DFT (r2SCAN) run on Ni4GaGe3 (Pmc21) finished: electrons per atom (filled shells, Ge 4s) = 1.5, band centre from the Fermi level (filled shells, Ge 4s) = -9.32 eV, electrons per atom (filled shells, Ge 4p) = 2.9, band centre from the Fermi level (filled shells, Ge 4p) = -4.32 eV
DFT (r2SCAN) run on Nb12PdIn3 (Pmmm) finished: mean Bader basin volume (Nb) = 17.6 Å³, mean Bader basin volume (Pd) = 20.6 Å³, mean Bader basin volume (In) = 20.6 Å³
DFT (r2SCAN) run on MnPd4Al3 (R-3m) finished: plasma frequency = 6.35 eV, rms Fermi velocity = 8.30 ×10⁵ m/s, resistivity times mean free path = 10.6 ×10⁻¹⁶ Ω m², lowest plasma frequency = 5.35 eV, highest plasma frequency = 6.79 eV, resistivity times mean free path along best axis = 9.55 ×10⁻¹⁶ Ω m²
r²SCAN+U run on CsCaTiF6 (C2/m) finished: electron mass (at 2° from c) = 37 m_e
DFT (r2SCAN) run on Mn3Ir (Pmmn) (remark: metallic, and in good metals electrons carry most of the heat) finished: bulk over shear modulus = 2.22, longitudinal sound speed = 4.54 km/s, transverse sound speed = 2.41 km/s, mean sound speed = 2.69 km/s, Debye temperature = 331 K, minimum lattice thermal conductivity = 0.89 W/(m K)
DFT (r2SCAN) run on SrAl2O4 (C2) finished: field gradient Vzz (Sr) = -8.60 ×10²¹ V/m², field gradient's asymmetry (Sr) = 0.45, quadrupole coupling size (Sr) = 63.5 MHz, highest NQR line (Sr) = 10.4 MHz
r²SCAN+rVV10 run on BCl3 (P63/m) finished: hole mass (in the ab plane) = 2.5 m_e
DFT (r2SCAN) run on La2ScAlO (P4/mmm) finished: resistivity times mean free path along worst axis = 22.9 ×10⁻¹⁶ Ω m²
DFT (r2SCAN) run on LaAu4In5 (C2/m) finished: unscreened plasma energy of free electrons = 4.73 eV, least unscreened plasma energy over polarisations = 3.64 eV, lowest plasmon = 10.42 eV, plasmonic quality −ε1/ε2 at 633 nm = 0.52, sunlight absorbed by an opaque piece = 31 %, daylight through a 10 nm film = 24 %
DFT (r2SCAN) run on La2Rh5GaB2 (P4/mbm) finished: permittivity at 633 nm (ε1) = 7.4, permittivity at 633 nm (ε2) = 17
DFT (r2SCAN) run on YZr2Zn9 (R-3m) finished: bulk modulus = 103 GPa
r²SCAN+rVV10 run on B2O3 (C2/m) finished: electron density of states mass = 4.3 m_e, effective density of conduction states at 300 K = 2.2e+20 per cm³, distance to the next conduction band = 0.06 eV, hole mass = 1.8 m_e, hole density of states mass = 11 m_e, effective density of valence states at 300 K = 9.5e+20 per cm³